We ran r2SCAN+rVV10 on Co2ZrTa2Te4 (cobalt zirconium tantalum telluride) [P-3m1, no. 164] and found that its density is 7.97 g/cm³, its energy above competing phases is 24 meV/atom, its cohesive energy is 5.29 eV/atom and its states at Fermi level is 0.12 per eV per atom.
We ran DFT (r2SCAN) on intermetallic YPt4Be4 [P4/nmm, no. 129] and found that its density is 12.43 g/cm³, its energy above competing phases is 12 meV/atom, its cohesive energy is 5.58 eV/atom and its states at Fermi level is 0.22 per eV per atom.
When NaZnScF6 [R3] is calculated with DFT (r2SCAN), the density is 3.39 g/cm³ and the cohesive energy is 4.72 eV/atom.
When KBaAs (potassium barium arsenide) [P63/mmc, no. 194] is calculated with r2SCAN+rVV10, the density is 4.25 g/cm³, the energy above competing phases is -55 meV/atom and the cohesive energy is 3.09 eV/atom.
We ran DFT-PBE on ullmannite-type PdSbS [P213, no. 198] and found that its density is 7.01 g/cm³, its energy above competing phases is -35 meV/atom, its cohesive energy is 3.55 eV/atom and its states at Fermi level is 0.42 per eV per atom.
We ran r2SCAN+rVV10 on AgBi6S9 [C2/m] and found that its density is 6.81 g/cm³, its energy above competing phases is 49 meV/atom, its cohesive energy is 3.26 eV/atom and its states at Fermi level is 0.23 per eV per atom.
We ran r2SCAN+U on CsRbCoO3 (cesium rubidium cobalt oxide) [Ama2, no. 40] and found that its density is 4.27 g/cm³ and its energy above competing phases is 11 meV/atom.
We ran DFT (r2SCAN) on Tl3TaS4 (thallium tantalum sulfide) [P-43n, no. 218] (NM calculation) and found that its density is 5.78 g/cm³ and its cohesive energy is 3.97 eV/atom.
When SiOTe [R-3, no. 148] is calculated with DFT-PBE, the density is 3.17 g/cm³, the energy above competing phases is 116 meV/atom and the cohesive energy is 4.67 eV/atom.
When Tl3AlF6 [C2/m] is calculated with DFT (r2SCAN), the density is 7.28 g/cm³, the energy above competing phases is -18 meV/atom and the cohesive energy is 4.24 eV/atom.
As measured, MnSiO3 (P-1) has a density of 3.6 g/cm³ (293 K). When manganese(II) metasilicate (MnSiO3) [R-3, no. 148] is calculated with r2SCAN+U, the density is 4.57 g/cm³.
We ran r2SCAN+U on Ag3Ni2F7 (silver nickel fluoride) [P-1, no. 2] and found that its density is 5.64 g/cm³.